InGa2Sb2As in #156 | SCAN | N(E) within ~0.2 eV of EF 0.074 states/eV per atom
RhNiCu in #107 | AM05 | N(E) within ~0.2 eV of EF 1.451 states/eV per atom | mean Fermi velocity ⟨vF⟩ 2.482 10⁵ m/s | spin polarization ratio near the Fermi energy -24.47 % | largest on-site spin moment 0.504 μB
CsRb in #123, under biaxial strain of -1.2% in the (001) plane | DFT-PBE | N(E) within ~0.2 eV of EF 1.017 states/eV per atom | mean Fermi velocity ⟨vF⟩ 4.682 10⁵ m/s
PdNiCuAg in #8 | DFT-PBE | N(E) within ~0.2 eV of EF 0.929 states/eV per atom | mean Fermi velocity ⟨vF⟩ 2.776 10⁵ m/s | spin polarization ratio near the Fermi energy -52.83 % | largest on-site spin moment 0.398 μB
orthorhombic WP | DFT-r2SCAN | N(E) within ~0.2 eV of EF 0.375 states/eV per atom
A15 Mo3Ga, at 3 GPa | DFT-PBE | N(E) within ~0.2 eV of EF 0.464 states/eV per atom
Si4C in #12 | GFN1-xTB (tight binding) | N(E) within ~0.2 eV of EF 0.222 states/eV per atom
L12 Pt3Ga, under uniaxial strain of +1.5% in the [001] direction | PBEsol+SOC | N(E) within ~0.2 eV of EF 0.638 states/eV per atom | mean Fermi velocity ⟨vF⟩ 3.216 10⁵ m/s
VNbO4 in #65, at 8 GPa | DFT-r2SCAN | N(E) within ~0.2 eV of EF 0.402 states/eV per atom | spin polarization ratio near the Fermi energy 80.57 % | largest on-site spin moment 1.566 μB
MoCu2Al in #123 | DFT (LDA) | N(E) within ~0.2 eV of EF 0.298 states/eV per atom | mean Fermi velocity ⟨vF⟩ 6.286 10⁵ m/s
MoVS4 in #187, under biaxial strain of -3.6% in the (0001) plane | DFT (LDA) | N(E) within ~0.2 eV of EF 0.466 states/eV per atom | largest on-site spin moment 0.000 μB
AuGe2 in #225 | DFT-PBE | N(E) within ~0.2 eV of EF 0.515 states/eV per atom | mean Fermi velocity ⟨vF⟩ 8.633 10⁵ m/s
TiWCo6 in #123, under biaxial strain of +0.75% in the (001) plane | DFT-PBE | N(E) within ~0.2 eV of EF 0.975 states/eV per atom | strain energy 1.478 meV per atom | mean in-plane stress (negative in compression) 2.808 GPa
CdSnTeSe in P-6m2 | TPSS (remark: doubtful) | N(E) within ~0.2 eV of EF 0.080 states/eV per atom
Fe2IrNi2 in #166 | DFT (LDA) (remark: not the ground state) | N(E) within ~0.2 eV of EF 1.161 states/eV per atom | spin polarization ratio near the Fermi energy -15.50 % | largest on-site spin moment 2.243 μB
HfTiC in #160, under biaxial strain of +0.5% in the (10-10) plane | optB86b-vdW | N(E) within ~0.2 eV of EF 0.599 states/eV per atom | mean Fermi velocity ⟨vF⟩ 3.171 10⁵ m/s
Ag3Pt in #221, under biaxial strain of +0.75% in the (001) plane | DFT-PBEsol | N(E) within ~0.2 eV of EF 0.297 states/eV per atom | mean Fermi velocity ⟨vF⟩ 8.253 10⁵ m/s | strain energy 0.336 meV per atom | mean in-plane stress (negative in compression) 0.627 GPa
Ag3In in #65 | WC (remark: doubtful) | N(E) within ~0.2 eV of EF 0.315 states/eV per atom | mean Fermi velocity ⟨vF⟩ 10.40 10⁵ m/s
beta-CoAl | RPBE | N(E) within ~0.2 eV of EF 0.444 states/eV per atom | mean Fermi velocity ⟨vF⟩ 3.014 10⁵ m/s
SnGeS2Te2 in #6, at 4.5 GPa | rVV10 | N(E) within ~0.2 eV of EF 0.424 states/eV per atom
NiCoB2 in #119 | DFT (LDA) | N(E) within ~0.2 eV of EF 0.309 states/eV per atom
MnFe3 in #123, under biaxial strain of +2% in the (110) plane | DFT-PBE | N(E) within ~0.2 eV of EF 1.144 states/eV per atom | mean Fermi velocity ⟨vF⟩ 2.550 10⁵ m/s | spin polarization ratio near the Fermi energy 49.82 % | largest on-site spin moment 2.170 μB | strain energy 6.541 meV per atom | mean in-plane stress (negative in compression) 4.772 GPa
LuNi4Sn in #216, under biaxial strain of +0.5% in the (001) plane | DFT-PBEsol | N(E) within ~0.2 eV of EF 0.848 states/eV per atom | strain energy 0.380 meV per atom | mean in-plane stress (negative in compression) 0.964 GPa
FePtNi2 in #51 | revPBE | N(E) within ~0.2 eV of EF 0.742 states/eV per atom | spin polarization ratio near the Fermi energy -55.29 % | largest on-site spin moment 3.064 μB
Heusler Ni2ZnGe, at 1.5 GPa | PBE+SOC | N(E) within ~0.2 eV of EF 0.464 states/eV per atom | mean Fermi velocity ⟨vF⟩ 6.490 10⁵ m/s
LaY2 in #187, under uniaxial strain of -1.2% in the [11-20] direction | DFT-PBEsol | N(E) within ~0.2 eV of EF 1.820 states/eV per atom | strain energy 0.814 meV per atom | uniaxial stress σ (positive in tension) -0.606 GPa
WMoP2As2 in #8, under uniaxial strain of +2% in the [001] direction | TPSS | N(E) within ~0.2 eV of EF 0.187 states/eV per atom
Ga3AlN2P2 in Cm, +1.5% shear strain between [010] and [100] | DFT-PBEsol | N(E) within ~0.2 eV of EF 0.084 states/eV per atom | strain energy 0.500 meV per atom | shear stress τ 0.692 GPa
LuTe in #194 | r²SCAN+SOC | N(E) within ~0.2 eV of EF 0.750 states/eV per atom | mean Fermi velocity ⟨vF⟩ 4.130 10⁵ m/s
TaSiCSn in Pmm2, at 10 GPa | DFT-r2SCAN | N(E) within ~0.2 eV of EF 0.452 states/eV per atom | mean Fermi velocity ⟨vF⟩ 4.497 10⁵ m/s
alpha-WP2 | r²SCAN+rVV10 | N(E) within ~0.2 eV of EF 0.238 states/eV per atom
MoReS4, isolated sheet | r²SCAN+SOC | N(E) within ~0.2 eV of EF 0.442 states/eV per atom